{"formula": "orthorhombic Fe2Co3Pt3", "sg": "#69", "xc": "PBE", "magnetic moment per atom [Bohr magnetons per atom]": 1.49}
{"formula": "L12 PdFe3", "sg": "Pm-3m", "xc": "PBE", "magnetic moment per atom [Bohr magnetons per atom]": 2.14}
{"formula": "tetragonal GeGa2Te4", "sg": "#119", "xc": "PBEsol", "D(E) averaged from about 0.2 eV below to about 0.2 eV above EF [states/eV per atom]": 0.588}
{"formula": "tetragonal Cs2PdI6", "sg": "#139", "case": "-1% isotropic strain within the (001) plane", "xc": "HSE06@PBE", "calculated lowest direct band-gap energy E_dir [eV]": 1.192}
{"formula": "trigonal TiSn2S3Se3", "sg": "#156", "case": "+1.6% isotropic strain within the (0001) plane", "xc": "PBE+D3(BJ)", "mean atomic volume [Å^3/atom]": 23.0}
{"formula": "VReS4", "case": "2D sheet", "xc": "BLYP", "E_vac − E_CBM [eV]": 4.30}
{"formula": "trigonal In3P2Sb", "sg": "#156", "case": "-1% isotropic strain within the (0001) plane", "xc": "HSE06", "calculated bandgap [eV]": 0.00}
{"formula": "trigonal ordered MoS1.5Se0.5", "sg": "#156", "case": "+1.5% isotropic strain within the (0001) plane", "xc": "PBE+D3(BJ)", "CBM effective mass [m0]": 0.62}
{"formula": "tetragonal BeZn4S5", "sg": "#119", "xc": "PET-OMAD-S (machine-learned potential)", "bulk modulus B [GPa]": 79}
{"formula": "tetragonal Hf2ZrTiO8", "sg": "#111", "case": "uniaxial [100] strain of -1.6%", "xc": "PBE", "E_strain [meV atom⁻¹]": 2.862, "uniaxial stress σ (positive in tension) [GPa]": -5.102}
{"formula": "cubic Zn2PtGa", "sg": "#216", "xc": "PBE", "theoretical density [g/cm^3]": 10.90, "mean distance to the closest neighbouring atom [Å]": 2.695, "unit-cell edge length a [Å]": 6.223, "mean distance d_avg of the 8 nearest atoms from the Zn site [Å]": 2.695}
{"formula": "monoclinic SnCl4", "sg": "#13", "case": "+1.6% isotropic strain within the (001) plane", "xc": "PBE+D3(BJ)", "E_strain [meV atom⁻¹]": 0.408, "average of the two in-plane principal stresses (tension taken as positive) [GPa]": 0.271}
{"formula": "monoclinic KSbS2", "sg": "#15", "case": "applied [001]–[010] shear of +2.25%", "xc": "r2SCAN", "mean distance to the closest neighbouring atom [Å]": 2.631, "distance from potassium to the closest atom in its first coordination shell [Å]": 3.210, "longest K–X distance (X = first-shell neighbor) [Å]": 3.248}
{"formula": "tetragonal Nd7Mn4InSi12", "sg": "#83", "xc": "PBE", "formation energy per atom [eV/atom]": -0.52}
{"formula": "MnCoS", "sg": "P42/mmc", "xc": "SevenNet-l3i5 (machine-learned potential)", "energy difference ΔE with respect to the F-43m ordered configuration [meV atom⁻¹]": 111.5}
{"formula": "Cu3Au-type Pt3Pb", "xc": "PBE", "C44 [GPa]": 56.90, "ν (Hill average)": 0.377, "polycrystalline longitudinal sound velocity [km s⁻¹]": 3.575, "vt (polycrystal) [km s⁻¹]": 1.591, "ΘD (elastic) [K]": 204.5}
{"formula": "rhombohedral Sc2InGaO6", "sg": "#146", "case": "+2% equibiaxial strain in (11-20), other strain components zero", "xc": "PBEsol", "remark": "doubtful", "harmonic average of the effective mass of holes over crystal directions [m0]": 1.862, "E_strain [meV atom⁻¹]": 10.86}
{"formula": "hexagonal BaC2", "sg": "#191", "xc": "r2SCAN+D3(BJ)", "calculated bandgap [eV]": 0.00}
{"formula": "orthorhombic CdMnTe2", "sg": "#31", "xc": "PBE", "remark": "not the ground state", "largest atomic spin magnetic moment [Bohr magnetons]": 4.193}
{"formula": "hexagonal K3Cl2I", "sg": "#187", "case": "at 8 gigapascals", "xc": "HSEsol", "calculated bandgap [eV]": 4.38}
{"formula": "trigonal Y2Ge2O5", "sg": "#164", "xc": "rVV10", "formation energy per atom [eV/atom]": -2.33}
{"formula": "orthorhombic TiMoN", "sg": "#74", "case": "uniaxial [010] strain of +1%", "xc": "PW91", "D(E) averaged from about 0.2 eV below to about 0.2 eV above EF [states/eV per atom]": 0.609}
{"formula": "trigonal RuRhCo8", "sg": "#156", "case": "uniaxial [11-20] strain of +1%", "xc": "PBE", "calculated bandgap [eV]": 0.00}
{"formula": "monoclinic PdNiTe2Se2", "sg": "#10", "xc": "r2SCAN", "D(E) averaged from about 0.2 eV below to about 0.2 eV above EF [states/eV per atom]": 0.463}
{"formula": "monoclinic ordered Ge0.5Sn0.5O2", "sg": "#14", "case": "+0.8% isotropic strain within the (001) plane", "xc": "rigid-ion Morse (force field)", "E_strain [meV atom⁻¹]": 1.933, "average of the two in-plane principal stresses (tension taken as positive) [GPa]": 3.594}
{"formula": "cubic Sr3VO4", "sg": "#221", "xc": "revPBE", "largest atomic spin magnetic moment [Bohr magnetons]": 2.628}
{"formula": "cubic CaSiO3 perovskite", "xc": "PBE", "theoretical density [g/cm^3]": 4.105, "mean distance to the closest neighbouring atom [Å]": 1.954, "unit-cell edge length a [Å]": 3.609, "mean distance d_avg of the 12 nearest atoms from the Ca site [Å]": 2.552, "observed": "density 4.23 g/cm³ (perovskite, 298 K)"}
{"formula": "orthorhombic PtRu2GaAl2", "sg": "#65", "xc": "PBE", "electronic DOS g(EF) [states/eV per atom]": 0.220}
{"formula": "tetragonal TbCoGa5", "sg": "#123", "case": "+3.6% isotropic strain within the (100) plane", "xc": "PET-OMat-S (machine-learned potential)", "E_strain [meV atom⁻¹]": 23.59, "average of the two in-plane principal stresses (tension taken as positive) [GPa]": 5.456}
{"formula": "rhombohedral ScLa2InO6", "sg": "#146", "xc": "PBE", "remark": "doubtful: it includes the strain energy of another functional's geometry", "formation energy per atom [eV/atom]": -2.93}
{"formula": "monoclinic ordered NiGe0.5Si0.5", "sg": "#11", "case": "uniaxial [010] strain of -2%", "xc": "PBE", "unit-cell edge length a [Å]": 5.331, "b-axis length [Å]": 3.337, "lattice parameter c [Å]": 5.825, "theoretical density [g/cm^3]": 6.990, "mean distance to the closest neighbouring atom [Å]": 2.317, "distance from silicon to the closest atom in its first coordination shell [Å]": 2.290}
{"formula": "trigonal Ga2CO", "sg": "#156", "case": "at 5 gigapascals", "xc": "PBE", "volume strain εV [%]": -3.586}